r²SCAN gives MnNiSe2O8 (P-3m1) (remark: not the ground state) a highest spin magnetic moment among all atomic sites of 4.526 Bohr magnetons.